{"compound": "Rb3SnBr7", "space_group": "Cm", "method": "r2SCAN+rVV10", "energy above hull [meV/atom]": 87, "cohesive energy [eV/atom]": 2.90, "density [g/cm³]": 3.78, "formation energy with spin-orbit coupling [eV/atom]": -1.416}
{"compound": "MnPd6Au2", "space_group": "P-1", "method": "r2SCAN", "volume [Å³ per atom]": 15.5}